DFT results

We ran rev-vdW-DF2 on a (1 1 0)-oriented Sc₂AlN₃ surface [I4/mmm, no. 139] (8.8 Å film) (remark: doubtful: it includes the strain energy of another functional's geometry) and found that its E_surf is 1.28 J/m². When SnSiO₄ [P2₁, no. 4] is calculated with PBEsol, the unit cell dimension a is 5.328 Å, the b-axis lattice constant is 4.237 Å, the unit cell dimension c is 7.808 Å and the β (conventional cell) is 90.08 °.